We ran r2SCAN on Hf3TiPt2N (hafnium titanium platinum nitride) (space group No. 71) and found that its 2p orbital population per N atom (occupied states) is 4.1 and its occupied N 2p band center relative to the Fermi level is -5.02 eV.
When Ba2CuOsO6 (space group I4/mmm) is calculated with r2SCAN+U, the Os–O nearest-neighbor distance is 1.90 Å, the Cu–O nearest-neighbor distance is 2.00 Å and the Ba–O nearest-neighbor distance is 2.80 Å.
We ran r2SCAN on HfNF (space group R-3m) and found that its 5d orbital population per Hf atom (occupied states) is 1.8, its occupied Hf 5d band center relative to the valence band maximum is -3.32 eV, its 2p orbital population per N atom (occupied states) is 4.2, its occupied N 2p band center relative to the valence band maximum is -2.11 eV, its 2p orbital population per F atom (occupied states) is 5.6 and its occupied F 2p band center relative to the valence band maximum is -5.46 eV.
When ZnBa2SbS5 (space group No. 36) is calculated with r2SCAN+rVV10, the Zn-site V_zz is 7.25 ×10²¹ V/m², the electric field gradient asymmetry η at the zinc nucleus is 0.37, the magnitude of e²qQ/h at the Zn site is 21.4 MHz, the highest Zn NQR frequency is 6.25 MHz, the Sb-site V_zz is -10.1 ×10²¹ V/m² and the electric field gradient asymmetry η at the antimony nucleus is 0.16.
When SrAg2CoF8 (strontium silver cobalt fluoride) (space group No. 1) is calculated with HSE06, the magnitude of the largest Co magnetic moment within atomic spheres is 3.19 μB, the magnitude of the largest Ag magnetic moment within atomic spheres is 0.59 μB and the magnitude of the largest F magnetic moment within atomic spheres is 0.12 μB.
When turquoise (CuAl6(PO4)4(OH)8·4H2O) is calculated with r2SCAN+U, the E_hull is 0.0 meV per atom and the density is 2.95 g/cc. Measurements on CuAl6(PO4)4(OH)8·4H2O (P-1) find a density of 2.8 g/cm³ (turquoise, specific gravity).
We ran r2SCAN on La2NSe (space group No. 166) and found that its V/N is 23.1 Å3/atom.
When Sc2Cu5Zn12 (space group R-3m) is calculated with r2SCAN, the optical reflectivity R at 450 nm is 39 %, the optical reflectivity R at 550 nm is 54 %, the optical reflectivity R at 633 nm is 64 % and the optical reflectivity R at 650 nm is 65 %.
We ran r2SCAN+rVV10 on orthorhombic caesium lead bromide (space group No. 62) and found that its Pb–Br nearest-neighbor distance is 2.98 Å and its Cs–Br nearest-neighbor distance is 3.62 Å.
When CaCo3Ge2 (calcium cobalt germanide) (space group No. 191) is calculated with r2SCAN, the Ca-site V_zz is 0.19 ×10²¹ V/m², the electric field gradient asymmetry η at the calcium nucleus is 0.00, the magnitude of e²qQ/h at the Ca site is 0.185 MHz, the highest Ca NQR frequency is 0.040 MHz, the Co-site V_zz is -6.02 ×10²¹ V/m² and the electric field gradient asymmetry η at the cobalt nucleus is 0.55.
When Sr2Ir3PdSi4 (strontium iridium palladium silicide) (space group No. 115) is calculated with r2SCAN, the optical reflectivity R at 450 nm is 49 %, the optical reflectivity R at 550 nm is 55 %, the optical reflectivity R at 633 nm is 67 % and the optical reflectivity R at 650 nm is 69 %.
When NbTeSe2 (space group No. 10) is calculated with r2SCAN+rVV10, the mean Bader basin volume V_Bader of Nb is 13.3 Å^3, the mean Bader basin volume V_Bader of Te is 36.7 Å^3 and the mean Bader basin volume V_Bader of Se is 26.4 Å^3.
We ran r2SCAN+U on Ni2HgTeO6 (space group No. 146) and found that its electron band mass is 0.30 mₑ.
We ran r2SCAN on La2Y3Si4 (space group P21/c) and found that its V/N is 25.0 Å3/atom.
When Cs3Pb4Cl12 (cesium lead chloride) (space group No. 204) is calculated with r2SCAN+rVV10, the Pb 6s partial density of states at the Fermi level per eV per Pb atom is 0.24, the Pb 6p partial density of states at the Fermi level per eV per Pb atom is 0.041 and the Cl 3p partial density of states at the Fermi level per eV per Cl atom is 0.18.
We ran r2SCAN+rVV10 on CaAtBr (space group No. 12) and found that its calculated lowest direct bandgap is 3.99 eV, its calculated SOC-corrected band gap is 3.20 eV and its calculated direct gap E_g,dir with spin-orbit coupling included is 3.34 eV.
We ran r2SCAN+rVV10 on wurtzite GaSb (space group P63mc) and found that its electron DOS effective mass is 0.19 mₑ, its effective density of states for electrons at T = 300 K is 2.1e+18 per cm³, its energy separation to the next conduction band is 0.09 eV, its m_h is 0.40 mₑ, its density of states effective mass of holes is 0.64 mₑ and its effective valence band density of states (300 K) is 1.3e+19 per cm³. Experiment gives GaSb (F-43m) a hole mass of 0.4 m_e (approximate).
We ran HSE06 on RbK2Cu2Cl6 (space group C2/m) and found that its calculated energy gap for one spin direction is 5.34 eV.
When CuFeCl5 (copper iron chloride) (space group No. 2) is calculated with HSE06, the calculated bandgap is 2.50 eV.
We ran r2SCAN shifted to the HSE06 gap on KSi (potassium monosilicide) (space group No. 218) and found that its α_dir(589 nm) is 3.8 per μm and its theoretical maximum power conversion efficiency of a 0.5 μm thick solar cell from direct absorption is 25.1 %.
When Ac2CuUS6 (space group C2/m) is calculated with r2SCAN, the electron band mass is 5.10 mₑ.
We ran HSE06 on C6H20Cl4N4 (space group C2/m) and found that its calculated lowest direct bandgap is 5.35 eV and its calculated SOC-corrected band gap is 5.19 eV.
We ran HSE06 on Tl4CaU3O12 (thallium calcium uranium oxide) (space group No. 229) and found that its calculated bandgap is 3.08 eV.
When C2H7CmO8S (space group No. 2) is calculated with r2SCAN+rVV10, the occupation number n_6d per Cm atom is 1.1, the centroid of the occupied Cm 6d PDOS (VBM set to zero) is -4.38 eV, the occupation number n_5f per Cm atom is 7.1, the centroid of the occupied Cm 5f PDOS (VBM set to zero) is -0.60 eV, the 1s orbital population per H atom (occupied states) is 0.5 and the occupied H 1s band center relative to the valence band maximum is -5.68 eV.